DFT results

MACE-MPA-0 (machine-learned potential) run on InGa3O6 (R-3, #148), R-3 atomic arrangement with 50% mixed pairs finished: relative energy E_rel (reference: R3 ordering) = 9.612 meV/atom
SevenNet-0+D3(BJ) (machine-learned potential) run on GaAl3O6 (R-3), R-3 order with 12% unlike pairs finished: relative energy E_rel (reference: R3 ordering) = 2.194 meV/atom
r²SCAN+D3(BJ)-ATM run on In3GaO6 (R-3, #148), R-3 atomic arrangement with 12% mixed pairs finished: relative energy E_rel (reference: R3 ordering) = 9.511 meV/atom
vdW-DF run on Na2NbSbO6 (R-3, #148), R-3 atomic arrangement with 100% mixed pairs (remark: doubtful: it includes the strain energy of another functional's geometry) finished: relative energy E_rel (reference: R3 ordering) = 1.495 meV/atom
r2SCAN run on Ga3ScO6 (R-3, #148), R-3 atomic arrangement with 29% mixed pairs finished: relative energy E_rel (reference: R3 ordering) = -1.935 meV/atom
HSE03 run on ScGa2AlO6 (R-3, #148), R-3 atomic arrangement with 100% mixed pairs (remark: doubtful: it includes the strain energy of another functional's geometry) finished: relative energy E_rel (reference: R3 ordering) = 13.35 meV/atom